DFT results

formula; case; theory; length of the In–P bond to the leaving group [angstrom]
first intermediate (IM1) of the aqueous In(OH)2(H2O)-PH2 + HF reaction (In–P cleavage, InP cluster model); "6 further explicit waters, etchant at 1 mol/L, a path on which the metal first binds the new group; at this point: with the bond whole and no new group other than water on the metal"; B3LYP-D4/C-PCM; 2.728